We ran r²SCAN+rVV10 with HSE06 band edges on hydrogen at an interstitial site in CdI2-type HfSe$_{2}$ (growth conditions giving the lowest defect formation energy) and found that its formation energy in the +1 charge state with the Fermi level at the valence band maximum is 0.90 eV and its formation energy in the -1 charge state with the Fermi level at the valence band maximum is 2.42 eV.
When a nitrogen self-interstitial next to a sulfur-for-nitrogen substitution in wurtzite GaN is calculated with DFT-HSE06 (remark: the host may rearrange around S_N–N_i(+2)), the E$_{b}$ ($\mathrm{S_{N}}^{•}$ + $\mathrm{N_{i}}^{•}$ -> ($\mathrm{S_{N}}$–$\mathrm{N_{i}}$)$^{••}$, positive = bound) is -2.17 eV.
When the (10-11) surface of Sr2Rh3Ir (space group R-3m) (ending in half a plane of Rh over Sr) is calculated with DFT-r2SCAN, the direction-averaged surface stress (tensile positive) is 2.0 N/m.
We ran r²SCAN with HSE06 band edges on the oxygen vacancy in monoclinic Bi$_{4}$V$_{2}$O$_{11}$ (space group Cm) (2a site at (0.92, 0, 0.75)) (remark: further charges may be stable; The perfect crystal gains by a distortion that a defect or a carrier set off in another calculation, so it is probably unstable at 0 K, and these numbers are for the undistorted form) and found that its (2+/+) defect level above the top of the valence band is 2.14 eV and its (2+/+) defect level below the bottom of the conduction band is 1.56 eV.
When Hf on Zr's site next to Si on Zr's site in monoclinic ZrO2 (space group P21/c) is calculated with DFT-r2SCAN (remark: some electrons of Hf_Zr–Si_Zr(-2) may be the host's own; some electrons of Si_Zr(-2) may be the host's own), the E$_{b}$ ($\mathrm{Hf_{Zr}}^{×}$ + $\mathrm{Si_{Zr}}$′′ -> ($\mathrm{Hf_{Zr}}$–$\mathrm{Si_{Zr}}$)′′, positive = bound) is 0.02 eV.
We ran DFT-HSE06 on hydrogen at an interstitial site in orthorhombic Cd$_{2}$GeP$_{4}$ (space group Pnma) and found that its (+/-) defect level above the top of the valence band is 1.05 eV and its (+/-) defect level below the bottom of the conduction band is 0.22 eV.
When hydrogen at an interstitial site in tetragonal ordered InAs$_{0.5}$P$_{0.5}$ (space group I$\bar{4}$2d) is calculated with r²SCAN+rVV10 with HSE06 band edges, the (+/0) defect level above the top of the valence band is 0.90 eV and the (+/0) defect level below the bottom of the conduction band is 0.01 eV.
We ran r²SCAN+U on the (10-14) surface of ZnNiO2 (space group R-3m) (ending in ZnNiO2 over ZnNiO2) and found that its unoccupied surface-state depth (E$_{c}$ − E$_{ss}$) is 0.19 eV and its direction-averaged surface stress (tensile positive) is 3.9 N/m.
When a chlorine-for-oxygen substitution in triclinic RbZn$_{2}$(HPO$_{4}$)(PO$_{4}$) (space group P$\bar{1}$) (most favourable growth environment for this defect, position 2i, (x, y, z) = (0.46, 0.73, 0.98)) is calculated with r²SCAN with HSE06 band edges, the formation energy in the +1 charge state with the Fermi level at the valence band maximum is -0.98 eV, the formation energy in the 0 charge state with the Fermi level at the valence band maximum is 2.99 eV and the formation energy in the -1 charge state with the Fermi level at the valence band maximum is 6.33 eV.
We ran DFT-HSE06 on a chlorine-for-oxygen substitution in monoclinic MgTi$_{2}$O$_{2}$(PO$_{4}$)$_{2}$ (space group P2$_{1}$/c) (4e (0.23, 0.16, 1.0)) (remark: further charges may be stable) and found that its (+/0) defect level above the top of the valence band is 3.68 eV and its (+/0) defect level below the bottom of the conduction band is 1.39 eV.
We ran DFT-r2SCAN on the (101) tetragonal PdPtAgZn surface (space group P4mm) (Pd-terminated, with Zn beneath) and found that its WF is 4.56 eV.
We ran r²SCAN+rVV10 on the (110) monoclinic SbTeSe$_{3}$ surface (space group P2$_{1}$/m) (Se-terminated, with 2 Se beneath) and found that its Δz of surface Se (positive away from the slab center) is -0.14 Å.
We ran DFT-HSE06 on the (001) monoclinic Cu$_{2}$ZnSiTe$_{2}$Se$_{2}$ surface (space group C2) (terminated by a half layer of Zn, with Te beneath, from the bulk band edges) and found that its E$_{vac}$ − E$_{CBM}$ is 4.08 eV.
When a carbon-for-nitrogen substitution in monoclinic LiBeN (space group P2$_{1}$/c) is calculated with r²SCAN with HSE06 band edges, the zero-phonon line energy E$_{ZPL}$ for capture of a hole by the defect with charge -1 is 2.07 eV, the reorganization energy for hole capture by the q = -1 defect is 0.66 eV, the mean energy of the phonons coupled to hole capture by a centre of charge -1 is 91 meV, the Huang–Rhys factor S (lower bound, hole capture, q = -1) is 7.3, the classical activation energy for non-radiative capture of a hole by the defect with charge -1 is 0.75 eV and the luminescence peak if a centre of charge -1 captures a hole radiatively is 1.41 eV.
We ran DFT-r2SCAN on the (01$\bar{1}$2) rhombohedral MoAl$_{5}$ surface (space group R$\bar{3}$c) (Al-terminated, with Al and Mo beneath) and found that its WF is 4.06 eV.
We ran r²SCAN+rVV10 on the (100) surface of AuNb4P2S20 (space group C2/c) (ending in 3 S over S) and found that its surface energy σ is 0.15 J m⁻².
We ran r²SCAN+rVV10 on monoclinic SnBiAs (space group C2/m) and found that its theoretical bandgap is 0.00 eV.
We ran DFT-HSE06 on a niobium-for-hafnium substitution next to a fluorine-for-oxygen substitution in monoclinic HfO$_{2}$ and found that its E$_{b}$ (Fermi level at the host's own trapped hole's level, positive = bound) is -0.34 eV, its E$_{b}$ (Fermi level in the middle of the gap, positive = bound) is -0.34 eV and its E$_{b}$ (neutral pair from neutral constituents, positive = bound) is 1.46 eV.
We ran DFT-HSE06 on the (102) surface of NbVO5 (space group P4/nmm) (ending in O (out of VO3) over O, half a plane of O, Nb, VO3, O, VO2 (out of VO3) and Nb, from the bulk band edges) and found that its ionization potential is 9.60 eV.
We ran DFT-r2SCAN on the (110) rock-salt ThC surface (space group Fm$\bar{3}$m) (ThC-terminated, with ThC beneath) and found that its direction-averaged surface stress (tensile positive) is 1.2 N/m.
We ran DFT-r2SCAN on the (10$\bar{1}$1) hexagonal ScMn$_{6}$Sn$_{6}$ surface (space group P6/mmm) (terminated by 2 Sn, with 3 Mn beneath) and found that its Mn magnetic moment (topmost sites, within atomic spheres) is 3.97 Bohr magnetons.
We ran r²SCAN+U on the (100) monoclinic HfVF$_{6}$ surface (space group C2/m) (terminated by a half layer of F, with 2 F and HfV beneath, from the bulk band edges) and found that its ionization potential is 5.32 eV.
When an aluminum-for-tin substitution in cubic SnTe$_{3}$O$_{8}$ (space group Ia$\bar{3}$) is calculated with r²SCAN with HSE06 band edges (remark: further charges may be stable), the photoluminescence linewidth at room temperature for recombination of a conduction-band electron with the defect in charge state 0 is 0.68 eV.
We ran DD-RSH-CAM on an arsenic-for-sulfur substitution in tetragonal BaS$_{3}$ (space group P$\bar{4}$2$_{1}$m) (2c site (0, 0.5, 0.21)) and found that its (+/0) defect level above the top of the valence band is 0.69 eV, its (+/0) defect level below the bottom of the conduction band is 2.23 eV, its (0/-) defect level above the top of the valence band is 1.59 eV and its (0/-) defect level below the bottom of the conduction band is 1.33 eV.